Computed values

Pt3SeS5 [Cm, monoclinic], two-dimensional crystal, 1 layer
functional: N12-SX
computed minimum direct band gap: 2.800 eV

RbGeVCl6 [P312], neutral He interstitial, 27-atom cell
functional: HSEsol
computed energy separation between the highest filled and lowest empty states: 1.553 eV
net spin magnetic moment per cell: 6 Bohr magnetons
maximum local spin moment: 1.861 Bohr magnetons

(11-20)-oriented RbTlI2 surface [R3m, rhombohedral], 7.4 Å film
functional: TASK
E_vac − E_VBM: 5.3 eV

Fe5NiAl6 [Cmmm]
functional: MS-PBEl
remark: doubtful: it includes the strain energy of another functional's geometry
enthalpy of formation: -0.4 eV/atom

VPt7 [I4/mmm, tetragonal]
functional: r2SCAN meta-GGA
magnetization M: 0.2 μ_B/atom

BaSr [P6_3/mmc, hexagonal], point defect K_Ba, 1 in 18
functional: r2SCAN meta-GGA
energy of substitution: 0.4 eV

In5GaP2Sb4 [P1, triclinic], point defect Cd_In (site 3 of 5), 1 in 10
functional: PET-MAD-S 1.6 (machine-learned potential)
energy of substitution: 0.5 eV

La5Ru2Zn [Fmmm, orthorhombic]
functional: HISS
density of states within about 0.4 eV of the Fermi energy: 0.741 states/eV per atom